formula & symmetry & method & remark & result & expt. \\
\hline
OsRu₂W (010) & #63 & r²SCAN & - & surface energy σ 2.73 J m⁻² & - \\
MgSe & #194 & HSE06 & - & theoretical VBM–CBM gap 2.92 eV & MgSe (zincblende, F-43m): band gap = 4.0 eV \\
MnRhTe4 & P2/c & r²SCAN & the magnetic order is undecided & maximum local magnetic moment 4.00 μ_B; saturation magnetisation μ_0M_s 0.29 T; modulus of the electron spin polarization P(E_F) 2 %; energy change from FM to the most stable non-FM ordering 7 meV per magnetic atom & - \\
CoNiSi2 & P21 & r²SCAN & - & E_f -0.45 eV/atom & - \\